DFT results

Crystal; Space group; Theory; Remark; Result
C4H18Cl2CuN10O2; P-1; r2SCAN+rVV10 shifted to the HSE06 gap; -; "absorption threshold for vertical transitions at α = 1 μm⁻¹ 6.16 eV; calculated absorption onset energy minus bandgap 1.79 eV; absorption threshold for vertical transitions at α = 10 μm⁻¹ 7.24 eV; absorption coefficient at 589 nm from direct transitions 0.00 per μm; ideal solar cell efficiency for a 0.5 μm thick absorber with direct absorption only 0.0 %"
Pt8PdCa3; R3m; r2SCAN; -; electronic density of states N(E_F) with SO coupling 0.39 per eV per atom
C15H8BrCl2FO; Pc; r2SCAN+rVV10; -; "mean Bader effective charge Q_B of C 0.11 e; mean Bader effective charge Q_B of H 0.08 e; mean Bader effective charge Q_B of O -1.16 e; mean Bader effective charge Q_B of Br -0.03 e; mean Bader effective charge Q_B of Cl -0.21 e; mean Bader effective charge Q_B of F -0.69 e"
NpPaMg2O8; Cmmm; r2SCAN; -; electron effective mass 44.00 mₑ
Co6HfLaB4; Pmmm; r2SCAN; -; "mean Bader effective charge Q_B of La 1.28 e; mean Bader effective charge Q_B of Hf 1.72 e; mean Bader effective charge Q_B of Co -0.17 e; mean Bader effective charge Q_B of B -0.49 e"
NaPaSe2; R-3m; r2SCAN+rVV10; -; "mean Bader atomic volume of sodium 9.2 Å3; mean Bader atomic volume of protactinium 22.6 Å3; mean Bader atomic volume of selenium 34.8 Å3"
TbRbS2; R-3m; r2SCAN+rVV10; 4f levels left out; calculated VBM–CBM gap 2.58 eV
IrAlO4; Cmmm; r2SCAN; -; Ir-projected spin moment magnitude from a calculation with spin-orbit coupling 0.53 μ_B
GaMgF6; Fm-3m; r2SCAN; -; bulk elastic modulus 81 GPa
ZrSrK2Se4; P2/m; r2SCAN+rVV10; -; "effective mass of holes in the b direction 0.28 mₑ; hole mass 2° off the a-axis 0.89 mₑ; hole effective mass at 2 degrees from the direction perpendicular to the ab plane 2.5 mₑ"
CaYCu2Ge2; P-3m1; r2SCAN; -; bulk elastic modulus 75 GPa
Al12CoFe; Amm2; r2SCAN; -; "mean Bader atomic volume of iron 31.1 Å3; mean Bader atomic volume of cobalt 30.1 Å3; mean Bader atomic volume of aluminum 12.0 Å3"
ZnIrY2; Amm2; r2SCAN; -; "partial DOS of Y 4d states at E_F per eV and Y atom 0.86; partial DOS of Ir 5d states at E_F per eV and Ir atom 0.22; partial DOS of Zn 3d states at E_F per eV and Zn atom 0.013"
Ta2NbV; P4/mmm; r2SCAN; -; "perceptual lightness L* 77; CIE a* 0.00; yellowness (b*) 1; chroma (C*_ab) 1"
Ni2SrTeO6; R3; r2SCAN+U; -; "effective mass of electrons in the (001) plane 0.45 mₑ; m_e* along c 0.50 mₑ"
NiK2Te2; Immm; HSE06; -; "calculated direct gap E_g^dir 2.24 eV; calculated SOC-corrected band gap 1.15 eV; calculated min. direct gap (incl. SOC) 2.19 eV"